Calculated properties

LC-ωPBE predicts that a Ga dangling bond (backed by two As and one O) near the interface of Al2O3 on cation-terminated In0.5Ga0.5As(001) (0.5 Å into the In0.5Ga0.5As from interface 1, the upper cation-terminated (001) face of In0.5Ga0.5As against Al2O3, total charge 0, reaction: among the atoms of Ga• + HCl, a step that breaks As-In, In-O, O-Al and Cl-H and forms In-O, In-Cl, Ga-H and Al-O) (remark: one path at one site in one model; a more direct path may be much lower; not checked against measurements) has an ETS − E(DB⁰) − E(HCl, gas) of 0.50 eV. r²SCAN predicts that Si dangling bond back-bonded to two Si and one O near the Al2O3/Si(001) interface (0.6 Å into the Si from interface 2, the lower (001) face of Si against Al2O3, total charge 0, reaction: Si• + HCl → Si-Cl + H) (remark: one path at one site in one model; the released atom ends up bonded, not free; an end point may not be fully relaxed; more than one step, with one saddle converged; not checked against measurements) has an ETS − E(DB⁰) − E(HCl, gas) of 0.82 eV. HISS predicts that a Si₂Ge-back-bonded Ge dangling bond near the interface of SiO2 with strain-free Si0.75Ge0.25(001) (0.9 Å into the Si0.75Ge0.25 from interface 1, total charge 0, reaction: Ge• + HCl → Ge-Cl + H) (remark: one path at one site in one model; the released atom ends up bonded, not free; an end point may not be fully relaxed; more than one step, with one saddle converged; not checked against measurements) has an ETS − E(DB⁰) − E(HCl, gas) of 1.46 eV.